Calculated properties

Crystal, Symmetry, Case, expt., Theory, Remark, Result
Ag2PbSnS4, C2/m, "+1.6% uniaxial strain along [100], other dimensions held", -, PBEsol, -, mean distance to the nearest neighbour 2.683 Å; shortest distance from Ag to its first shell of neighbours 2.648 Å; longest distance from Ag to its first shell of neighbours 2.735 Å
LiICl2, "R-3m, rhombohedral", -, -, PBE, -, lowest optical phonon at the zone centre (negative if imaginary) -143.9 cm⁻¹
lanthanum yttriate, "P21/m, monoclinic", -, -, RPBE, -, calculated band gap 4.09 eV
rock-salt tantalum(IV) carbide, -, -, -, r2SCAN, without LO-TO splitting, highest zone-center phonon frequency 534 cm-1
MgZn5O6, "P3m1, trigonal", -, -, PBE, -, volume 12.4 Å³/atom
SnGe7, "Cm, monoclinic", +1% biaxial strain in the (001) plane, -, PBE, -, "density of states within about 0.2 eV of the Fermi level 0.053 states/eV per atom; energy relative to the unstrained cell 1.724 meV/atom; mean in-plane stress, positive in tension 1.058 GPa"
Sc5YN6, "C2/m, monoclinic", -, -, MACE-MPA-0 (machine-learned potential), -, lowest optical phonon at the zone centre (negative if imaginary) 164.2 cm⁻¹
Pu2C3-type dilanthanum tricarbide, -, "-1.5% uniaxial strain along [111], other dimensions held", -, PBEsol, "doubtful: the cells may differ in a second way, such as a distortion that only some of them made, so their differences needn't come from the stated change", density of states within about 0.4 eV of the Fermi level 0.499 states/eV per atom
Co4NiAl5, "P4/m, tetragonal", -, -, MEAM (force field), -, volume 11.8 Å³/atom
LiCl, I4/mmm, -, LiCl (Fm-3m): density 2.05 g/cm³ (initial density of shock specimen), rev-vdW-DF2, -, lattice constant a 3.502 Å; density 1.749 g/cm³; mean distance to the nearest neighbour 2.472 Å
magnesium selenide, "P63mc, hexagonal", -, -, PBE, -, volume 26.9 Å³/atom
Y2GeSnO7, "Cm, monoclinic", "-2.25% biaxial strain in the (010) plane, other dimensions held", -, PBE, -, mean electron effective mass 0.46 m_e